DFT results

## amorphous InGaZnO₄ with a low mass density of 5.53 g cm⁻³, O atom (bonded to 3 In and 1 Ga; 2.92 Å from the defect) at an O vacancy (charge 0; the missing O was bonded to 2 In and 1 Ga; nearest metals In at 1.5 Å, Ga at 1.7 Å, In at 2.5 Å, Zn at 3.2 Å and In at 3.5 Å)
LAK on r²SCAN geometries results
remark: such values missed their lab check; a learned potential made the glass
electric quadrupole coupling constant C_Q of the O-17 nucleus: 3.82 MHz